NiO [R-3m], -0.75% uniaxial strain along [1-100] | DFT (PBEsol) (remark: doubtful) | m$_e$*: 0.90 m0
tetragonal Nb$_3$Cu [P4/nmm] | PBEsol+SOC | calculated band gap: 0.00 eV